1. HfO2 (space group Pca21), interstitial F, in the growth that favours it most: r2SCAN with HSE06 band edges E_f(q = 0, EF = E_VBM) 2.61 eV, E_f(q = -1, EF = E_VBM) 4.04 eV
2. (1 3 1)-oriented CaMg5Se6 surface (space group No. 12), top layer CaMg5Se5, then Se, from the bulk band edges: r2SCAN electron affinity χ 2.4 eV
3. (0 0 1)-oriented thortveitite-type calcium pyroarsenate surface, top layer a half-occupied layer of Ca, then 2 O: r2SCAN surface energy γ 0.7 J/m2
4. (0 1 0)-oriented Ba2CaH6O16P4 surface (space group No. 14), top layer H, then O, O, PO and H: r2SCAN position of filled surface states above the valence band edge 0.26 eV, depth of empty surface states below the conduction band minimum 0.22 eV, azimuthally averaged tensile surface stress 0.4 N/m
5. Cu4CdZnSn2S8 (space group P-42m), (110) surface, ending in half a plane of Cu4S4 over CdZnSn2S4: r2SCAN work function 5.5 eV
6. wurtzite ZnO (space group P63mc), Cl on O's site next to Na on Zn's site: HSE06 (remark: a level of Na_Zn may be missing) pairing energy (positive if bound) for (Cl_O–Na_Zn) (q = 0) from Cl_O (q = +1) + Na_Zn (q = -1) 0.68 eV
7. BeMgP4Si2 (space group No. 82), self-trapped hole (STH): r2SCAN (remark: no self-trapped carrier was found) energy gain of the trapped state over the delocalized state 0.00 eV
8. BiO4Y (space group No. 15), Vac_Y (q = 0), Y-rich: r2SCAN energy of formation 14.2 eV